Computed values

La4Y2C3Se3 [C2/m]; r2SCAN; Y–neighbour distance averaged over the 3 closest atoms 2.585 Å; La–neighbour distance averaged over the 3 closest atoms 2.738 Å